Within HSE06 ΔSCF on r2SCAN+rVV10 geometries, a Cl atom (bonded to Al of the surface) of intact adsorbed SnCl4 on clean α-Al2O3(0001) (coverage 0.73 per nm²) (remark: not checked against measurements; partly dissociated, with a bond stretched by over 18%; at best metastable, as a reacted form is lower) is found to have a Cl 2p3/2 XPS chemical shift referenced to the Cl atom bonded to Sn in the free SnCl4 molecule of -2.48 eV. Within binary-encounter-Bethe (BEB) theory on G0W0 levels//ωB97X-D3(BJ), gaseous Sn(iPr)(NMe2) (name: (dimethylamido)(isopropyl)tin) (remark: not checked against measurements) is found to have an electron-impact ionization rate constant (Maxwellian EEDF, Te = 2 eV) of 1.2e-15 m³/s, an electron-impact ionization rate constant (Maxwellian EEDF, Te = 3 eV) of 7.3e-15 m³/s, an electron-impact ionization rate constant (Maxwellian EEDF, Te = 5 eV) of 3.9e-14 m³/s and an electron-impact ionization rate constant (Maxwellian EEDF, Te = 10 eV) of 1.8e-13 m³/s. The etch reaction MnCl2(s) + 2 CH3COOH(g) → Mn(CH3COO)2(g) + 2 HCl(g) of MnCl2 (bulk) [R-3m] was studied in rev-vdW-DF2//r2SCAN+rVV10 (remark: only r2SCAN+rVV10 has a lab check's verdict), where its overall reaction energy, normalised to the number of atoms removed equals 2.27 eV. Within ωB97X-D3(BJ), gaseous SnCl3(hfac)⁻ (doublet, anion of: trichloro(hexafluoroacetylacetonato)tin) is found to have a Hirshfeld α−β spin population on the hexafluoroacetylacetonato ligand of 0.98. Within HSE06 on r2SCAN+rVV10 geometries, polar orthorhombic (Pca21) Hf0.5Zr0.5O2 with Sr on 6.25% of the cation sites and compensating vacancies on 3.12% of the O sites ((111) film at 0% biaxial strain, one quasi-random Hf15Zr15Sr2O62 cell, uniform polarization reversal with the polar and spacer layers swapping roles) is found to have a calculated Eg (at the transition state) of 5.34 eV. an isolated W atom adsorbed on Ir(111) covered by two pseudomorphic Ru overlayers was studied in transition-state theory on r2SCAN+rVV10 (remark: not checked against measurements; the program warned about an electronic state; the added element's arrangement is assumed), where its rate constant k_hop(25 °C) per path, easiest direction equals 120 s⁻¹, its rate constant k_hop(100 °C) per path, easiest direction equals 14000 s⁻¹, its rate constant k_hop(250 °C) per path, easiest direction equals 3.1e+06 s⁻¹ and its rate constant k_hop(400 °C) per path, easiest direction equals 6.4e+07 s⁻¹. Zn on Au's site in AuAl2 [Fm-3m] (rich limits set by the pure elements or spontaneous vacancies, ignoring other compounds) was studied in optB86b-vdW on r2SCAN geometries (remark: not checked against measurements), where its heat of solution of bulk zinc at the Au-rich limit equals 1.43 eV and its heat of solution of bulk zinc at the Al-rich limit equals 0.11 eV. Within LC-ωPBE-D3(BJ)/SMD//B3LYP-D4, the oxidation of Si(GeH3)2(OH)-GeH3 (cluster model of SiGe) at the Si-Ge bond by CH₃CO₃H in the presence of HF in water (3 further explicit waters, etchant at 1 mol/L, its parts already together, multistep oxidation) (remark: this method missed its lab check; the change with temperature is unreliable; ωB97M-V's barriers for Ge and SiGe are far above those from measured etch rates) is found to have a per-bond log10 TST rate (rate in s⁻¹) for 1 M preassociated etchant at T = 80 °C of -3.7.